Simulation summary

At the r²SCAN level, near-interfacial oxygen vacancy in the HfO2/GaAs(110) system (2.0 Å into amorphous HfO2 from interface 1, the upper GaAs(110) face against HfO2, site bonded to 3 Hf) (remark: one site in one model; one charge is only metastable; the glass itself may hold the carrier; the same calculation in HSE06 missed its lab check) shows a 0/-1 CTL relative to the GaAs VBM of 1.21 eV and a 0/-2 CTL relative to the GaAs VBM of 0.91 eV.